First-principles data

alpha-alumina, Al vacancy, charge -3, atom: O with 3 Al at 1.76 to 1.85 Å, 2.1 Å from the defect; PBEsol ΔSCF on r2SCAN geometries (remark: such values missed their lab check); core-level O 1s binding-energy shift (relative to the perfect crystal) -1.96 eV
trimethylsilylated α-cristobalite SiO2(101) (2.4 OSiMe3/nm², 2.4 OH/nm²), O atom (in C2HF3O2; bonded to H and C) of reacted CF3COOH (turned into C3H4F3O2 (with CH3 from the slab, on Si)), coverage 0.61 per nm²; PBEsol ΔSCF on r2SCAN+rVV10 geometries (remark: not checked against measurements; one of several forms of this termination; other products may be lower); core-level O 1s binding-energy shift (relative to O bonded to H and C in gaseous CF3COOH) -2.96 eV
clean TiN(100), O atom (in C5H2F5O2; bonded to C, and to Ti of the surface; accepting an H bond from O) of reacted hexafluoroacetylacetone (enol) (split into C5H2F5O2 (on Ti) and F (on Ti)), coverage 0.86 per nm²; PBEsol ΔSCF on r2SCAN+rVV10 geometries (remark: not checked against measurements; other products may be lower); core-level O 1s binding-energy shift (relative to O bonded to C in gaseous Hhfac, after adding the adsorbate-free surface's work function) -4.02 eV
HfO2 (amorphous) contacted on both sides by TiN(001), O atom (bonded to 3 Hf at 2.01 to 2.27 Å; 1.7 Å from the defect's centre; 3.5 Å into the amorphous HfO2 from the electrode's outer plane) at an O vacancy (2.0 Å into the amorphous HfO2 from the electrode's outer plane) in a stack; PBEsol ΔSCF on r2SCAN geometries (remark: atoms' shifts narrowly missed their lab check; one small model of the interface; the stack has a lower, rebuilt form; the shift's zero is unsure by a few tenths of an eV); core-level O 1s binding-energy shift (relative to the mean line 3 to 5.5 Å from the metal in the amorphous HfO2 without the defect) 0.06 eV; initial-state part of the O 1s shift (relative to the mean line 3 to 5.5 Å from the metal in the amorphous HfO2 without the defect) 0.18 eV; final-state (screening) part of the O 1s shift (relative to the mean line 3 to 5.5 Å from the metal in the amorphous HfO2 without the defect) -0.12 eV
unstrained Si0.25Ge0.75(001) with an overlayer of SiO2, O atom (bonded to 2 Si at 1.61 to 1.62 Å with an angle of 160°; at the interface) in a stack; HSE06 ΔSCF (remark: atoms' shifts narrowly missed their lab check; one small model of the interface; the alloy is an ordered stand-in); core-level O 1s binding-energy shift (relative to the mean line inside the amorphous SiO2) -1.13 eV
In-Ga-O in the amorphous phase (In:Ga at. ratio 1:1), O atom (neighbours In at 2.11 Å (which has 5 O), In at 2.14 Å (6 O), In at 2.19 Å (5 O), In at 2.55 Å (5 O); 3.18 Å from the defect) at an O vacancy holding one H (charge +1; as H on metal; the missing O was bonded to 3 In; nearest metals In at 2.0 Å, In at 2.2 Å, In at 2.5 Å, Ga at 3.4 Å and In at 3.4 Å); HSE06 ΔSCF on r2SCAN geometries (remark: not checked against measurements; a learned potential made the glass; without the cell's charged background, about 0.2 eV higher per unit of positive charge); core-level O 1s binding-energy shift (relative to its element's mean in the defect-free film) 0.10 eV
In-Ga-Zn oxide (amorphous, 2:3:1 metal atomic ratio), O atom (neighbours Ga at 1.90 Å (which has 5 O), Ga at 1.99 Å (5 O), In at 2.22 Å (6 O), In at 2.37 Å (6 O)), defect-free, quenched sample 2; r2SCAN ΔSCF (remark: not checked against measurements; a learned potential made the glass); core-level O 1s binding-energy shift (relative to its element's mean in the defect-free film) 0.54 eV
clean anatase-TiO2(101) slab, O atom (in MoO2; bonded to Mo, and to Ti of the surface) of the adsorbed product of the step MoO2Cl* → MoO2* + Cl* (earlier: MoO2Cl2 dissociates at its bond to Cl), coverage 0.86 per nm²; PBEsol ΔSCF on r2SCAN+rVV10 geometries (remark: not checked against measurements; the product may have lower forms); core-level O 1s binding-energy shift (relative to O bonded to Mo in gaseous MoO2Cl2) -2.53 eV
W(001)/orthorhombic Hf0.5Zr0.5O2/W(001) stack with 6.0 extra O atoms per nm², O atom (bonded to 2 W at 2.03 to 2.17 Å and 2 Zr at 2.13 to 2.20 Å; 2.4 Å from the defect's centre; 1.5 Å outside the electrode's outer plane that the polarization points towards) at interstitial H (0.4 Å outside the electrode's outer plane that the polarization points towards) in a stack; r2SCAN ΔSCF (remark: atoms' shifts narrowly missed their lab check; one small model of the interface; the stack has a lower, rebuilt form; the shift's zero is unsure by a few tenths of an eV); core-level O 1s binding-energy shift (relative to the mean line 3 to 5.5 Å from the metal in the orthorhombic Hf0.5Zr0.5O2 without the defect) 0.11 eV
(001)Ge/GeO2 structure (model no. 2), O atom (bonded to 3 Ge at 1.85 to 1.95 Å; 1.9 Å from the defect's centre; 1.0 Å into the Ge from the interface) at a Ge dangling bond (backed by two O and one Ge) (charge +1; 0.2 Å into the amorphous GeO2 from the interface) in a stack; HSE06 ΔSCF (remark: atoms' shifts narrowly missed their lab check; one small model of the interface; includes this model's interface dipole); core-level O 1s binding-energy shift (relative to the mean line inside the amorphous GeO2 without the defect) 0.33 eV
amorphous Al2O3 on amorphous InGaZnO4, O atom (bonded to 4 Al at 1.77 to 2.11 Å; 4.1 Å from the defect's centre; 4.5 Å into the amorphous Al2O3 from the interface) at an O vacancy (charge +2; 0.4 Å into the amorphous Al2O3 from the interface) in a stack; r2SCAN ΔSCF on HSE06 geometries (remark: atoms' shifts narrowly missed their lab check; one small model of the interface; includes a wider rearrangement of the stack; atoms move off their sites; the band offset between the layers probably has the wrong sign); core-level O 1s binding-energy shift (relative to the mean line inside the amorphous InGaZnO4 without the defect) 1.37 eV
In-Ga-Zn oxide (amorphous, 2:2:1 metal atomic ratio), O atom (neighbours Ga at 1.89 Å (which has 4 O), In at 2.12 Å (6 O), In at 2.31 Å (5 O)), defect-free, quenched sample 1; r2SCAN ΔSCF (remark: not checked against measurements; a learned potential made the glass); core-level O 1s binding-energy shift (relative to its element's mean in the defect-free film) 0.32 eV
amorphous InGaZnO4 (cooled at 270 K/ps), O atom (neighbours Zn at 1.93 Å (which has 4 O), Zn at 1.99 Å (5 O), Zn at 2.03 Å (6 O), In at 2.09 Å (5 O)), defect-free, quenched sample 7; HSE06 ΔSCF on r2SCAN geometries (remark: not checked against measurements; a learned potential made the glass); core-level O 1s binding-energy shift (relative to its element's mean in the defect-free film) -0.12 eV
interface model of orthorhombic HfO2(100) on a-SiO2, O atom (bonded to 2 Hf at 1.93 to 1.95 Å with an angle of 118°; 0.4 Å into the orthorhombic HfO2 from the interface) in a stack; PBEsol ΔSCF on HSE06 geometries (remark: atoms' shifts narrowly missed their lab check; one small model of the interface); core-level O 1s binding-energy shift (relative to the mean line inside the orthorhombic HfO2) -0.70 eV; initial-state part of the O 1s shift (relative to the mean line inside the orthorhombic HfO2) -0.75 eV; final-state (screening) part of the O 1s shift (relative to the mean line inside the orthorhombic HfO2) 0.05 eV
clean NiAl(110), O atom (bonded to 2 Al and Ni of the surface; one of 2 alike) of reacted O2 (split into 2 × O (on Al and Ni)), coverage 1.08 per nm²; RPBE ΔSCF on r2SCAN+rVV10 geometries (remark: not checked against measurements; other products may be lower); core-level O 1s binding-energy shift (relative to O bonded to 2 H in gaseous H2O, after adding the adsorbate-free surface's work function) -5.53 eV
SiO2 film on the Si(001) substrate, O atom (bonded to 2 Si at 1.58 to 1.81 Å with an angle of 139°; 0.0 Å from the defect's centre; 4.0 Å into the amorphous SiO2 from the interface) at an O dangling bond (backed by one Si) (charge -1; 4.0 Å into the amorphous SiO2 from the interface) in a stack; r2SCAN ΔSCF on HSE06 geometries (remark: atoms' shifts narrowly missed their lab check; one small model of the interface); core-level O 1s binding-energy shift (relative to the mean line inside the amorphous SiO2 without the defect) -2.62 eV
hexagonal germanium dioxide, Ge vacancy, charge -4, atom: O with 2 Ge at 1.75 to 1.92 Å, part of the defect; HSE06 ΔSCF on r2SCAN geometries (remark: such values missed their lab check; an unsure alignment); core-level O 1s binding-energy shift (relative to the perfect crystal) -3.40 eV
bixbyite In2O3 (Ia-3), interstitial H next to interstitial O, charge +1, atom: O with 1 O at 1.49 Å and 3 In at 2.16 to 2.25 Å, bonded to the defect's own O; PBEsol ΔSCF on r2SCAN geometries (remark: such values missed their lab check); core-level O 1s binding-energy shift (relative to the perfect crystal) 2.60 eV
amorphous In-Zn oxide (In:Zn = 1:1), O atom (neighbours Zn at 2.00 Å (which has 4 O), Zn at 2.04 Å (4 O), In at 2.11 Å (5 O), In at 2.29 Å (5 O)), defect-free, quenched sample 4; LAK ΔSCF on r2SCAN geometries (remark: not checked against measurements; a learned potential made the glass); core-level O 1s binding-energy shift (relative to its element's mean in the defect-free film) 0.41 eV
In-Ga-O in the amorphous phase (In:Ga at. ratio 1:2), O atom (neighbours Ga at 1.96 Å (which has 6 O), Ga at 1.98 Å (5 O), In at 2.18 Å (6 O), In at 2.26 Å (5 O)), defect-free, quenched sample 1; LAK ΔSCF on r2SCAN geometries (remark: not checked against measurements; a learned potential made the glass); core-level O 1s binding-energy shift (relative to its element's mean in the defect-free film) 0.18 eV
OH-terminated m-HfO2(-111) (terminal OH: 2.3 nm⁻², bridging OH: 2.3 nm⁻²), O atom (bonded to C, and to Hf of the surface) of intact adsorbed benzaldehyde, coverage 0.76 per nm²; HSE06 ΔSCF on r2SCAN+rVV10 geometries (remark: not checked against measurements); core-level O 1s binding-energy shift (relative to O bonded to C in gaseous benzaldehyde) 0.58 eV
a-Al2O3-coated a-InGa3Zn2O8, O atom (bonded to 1 H at 0.97 Å, 1 Ga at 1.86 Å and 1 In at 2.31 Å; bonded to the added H; 3.8 Å into the amorphous InGa3Zn2O8 from the interface) at a Ga vacancy with added 2 H (charge -1; 2.4 Å into the amorphous InGa3Zn2O8 from the interface) in a stack; PBEsol ΔSCF on HSE06 geometries (remark: atoms' shifts narrowly missed their lab check; one small model of the interface; includes a wider rearrangement of the stack); core-level O 1s binding-energy shift (relative to the mean line inside the amorphous InGa3Zn2O8 without the defect) 0.71 eV; initial-state part of the O 1s shift (relative to the mean line inside the amorphous InGa3Zn2O8 without the defect) 0.01 eV; final-state (screening) part of the O 1s shift (relative to the mean line inside the amorphous InGa3Zn2O8 without the defect) 0.70 eV
amorphous In-Ga oxide (In:Ga = 2:1), O atom (of a hydroxyl; neighbours Ga at 1.91 Å (which has 4 O), Ga at 1.95 Å (5 O); H at 1.016 Å; 1.02 Å from the defect) at interstitial H (charge +1; as a hydroxyl; nearest metals Ga at 2.3 Å, Ga at 2.5 Å, In at 2.7 Å, In at 3.1 Å and In at 3.3 Å); r2SCAN ΔSCF (remark: a learned potential made the glass; includes a lasting rearrangement of the glass; without the cell's charged background, about 0.2 eV higher per unit of positive charge); core-level O 1s binding-energy shift (relative to its element's mean in the defect-free film) 1.12 eV
clean (110) surface of molybdenum, O atom (bonded to C, and to 3 Mo of the surface) of intact adsorbed acetone, coverage 0.89 per nm²; r2SCAN ΔSCF on r2SCAN+rVV10 geometries (remark: not checked against measurements); core-level O 1s binding-energy shift (relative to O bonded to C in gaseous acetone, after adding the adsorbate-free surface's work function) -1.35 eV; initial-state part of the O 1s shift (relative to O bonded to C in gaseous acetone, after adding the adsorbate-free surface's work function) 2.73 eV; final-state (screening) part of the O 1s shift (relative to O bonded to C in gaseous acetone, after adding the adsorbate-free surface's work function) -4.08 eV